| Crystal | Symmetry | Case | Theory | Remark | Result |
|---|---|---|---|---|---|
| tetragonal sodium lanthanum titanate | P4/mmm, tetragonal | - | r²SCAN | doubtful | directionally averaged hole effective mass (harmonic mean) 1.394 m₀ |
| CdSnBr4 | C2/m | - | GLLB-SC | - | directionally averaged hole effective mass (harmonic mean) 1.288 m₀ |
| Mg5Se2Te3 | R-3m | - | GGA-PBE | doubtful: the cell isn't fully relaxed | directionally averaged hole effective mass (harmonic mean) 0.587 m₀ |
| tetragonal HfSnO<sub>4</sub> | P-4m2, tetragonal | - | GGA-PBE | - | directionally averaged hole effective mass (harmonic mean) 1.855 m₀ |
| trigonal Cu<sub>2</sub>AlGaO<sub>4</sub> | P-3m1, trigonal | - | DFT-LDA | doubtful | directionally averaged hole effective mass (harmonic mean) 1.346 m₀ |
| monoclinic Hf<sub>2</sub>GeSiO<sub>8</sub> | C2/m, monoclinic | - | GGA-PBEsol | - | directionally averaged hole effective mass (harmonic mean) 1.690 m₀ |
| rhombohedral ScSbSe<sub>2</sub>Te | R3m, rhombohedral | - | PBE+D3(BJ) | - | directionally averaged hole effective mass (harmonic mean) 0.776 m₀ |
| rhombohedral GaAlS<sub>3</sub> | R32, rhombohedral | - | GGA-PBE | - | directionally averaged hole effective mass (harmonic mean) 0.624 m₀ |
| tetragonal PbAl<sub>2</sub>HfO<sub>6</sub> | P4/mmm, tetragonal | at 2 GPa | GGA-PBE | - | directionally averaged hole effective mass (harmonic mean) 0.443 m₀ |
| MgCo2O4 | Pmmn | - | r²SCAN+rVV10 | doubtful | directionally averaged hole effective mass (harmonic mean) 3.300 m₀ |
| orthorhombic CsAu<sub>2</sub>Br<sub>3</sub> | Cmcm, orthorhombic | - | GGA-PBE | - | directionally averaged hole effective mass (harmonic mean) 1.101 m₀ |
| Hf<sub>3</sub>Zr<sub>2</sub>S<sub>10</sub> | - | freestanding sheet, +0.5% uniaxial strain along a shortest lattice vector | r²SCAN | - | directionally averaged hole effective mass (harmonic mean) 0.282 m₀; E<sub>strain</sub> 0.209 meV/atom; 2D uniaxial stress σ (positive in tension) 0.410 N/m |